Cu (copper) (space group Fm-3m, No. 225), (111) cleavage through a layer of substitutional As on Cu sites, Γ_As = 4.52 nm⁻² (1 per 4 primitive 2D cells), cell charge q = 0, cleaved between atomic planes spaced by 2.06 Å by PBEsol on rescaled r2SCAN geometries (remark: the same calculation in r2SCAN missed its lab check) => change in the relaxed work of separation per As atom (its segregation energy from the crystal to the new surface, negative if it embrittles) -1.15 eV, relative change in the relaxed work of separation (from the pure crystal's) -25.4 %
Si (elemental silicon) (space group Fd-3m, No. 227), (100) cleavage through a layer of substitutional As on Si sites, Γ_As = 1.69 nm⁻² (1 per 4 primitive 2D cells), cell charge q = 0, cleaved between atomic planes spaced by 1.36 Å by HSE06 on r2SCAN geometries (remark: not checked against measurements) => change in the relaxed work of separation per As atom (its segregation energy from the crystal to the new surface, negative if it embrittles) -1.71 eV, relative change in the relaxed work of separation (from the pure crystal's) -16.2 %, relaxed work of separation (both faces together) 2.41 J/m²